First-principles data

rhombohedral In4PAs3 (space group R-3m), (11-20) face, film thickness 5.9 Å / r²SCAN / mean distance to the nearest neighbour 2.749 Å / distance between the film's outermost nuclei 3.966 Å / shortest distance between two atoms 2.686 Å
tetragonal Rh2InSn (space group I4/mmm), (100) face, film thickness 6.5 Å / r²SCAN / mean distance to the nearest neighbour 2.736 Å / distance between the film's outermost nuclei 4.816 Å / shortest distance between two atoms 2.663 Å